r2SCAN meta-GGA gives the 197Au Mössbauer spectrum of AuNbHf2 (space group P4/mmm) an electric quadrupole splitting at the gold nucleus of -3.06 mm/s, a principal component of the electric field gradient at the gold site of -28.9 ×10²¹ V/m² and an EFG asymmetry parameter η at the Au site of 0.00. r2SCAN + SOC predicts that MnSrNa2Cl6 (space group R3) has an orbital moment of Mn for c-axis magnetisation of 0.004 Bohr magnetons and an orbital moment μL of Mn for spins parallel to the a axis of 0.004 Bohr magnetons. GW (G0W0 from r2SCAN) gives AlCrV2O6 (space group R3) a calculated band gap of 0.8 eV. r2SCAN + SOC gives holes in BiB3O6 (space group Pca21) a Seebeck coefficient α for a doping density of 1e+18/cm³ at 900 K of 819 uV/K, a Seebeck coefficient α for a doping density of 1e+19/cm³ at 900 K of 621 uV/K, a Seebeck coefficient α for a doping density of 1e+20/cm³ at 900 K of 422 uV/K and a Seebeck coefficient α for a doping density of 1e+21/cm³ at 900 K of 225 uV/K.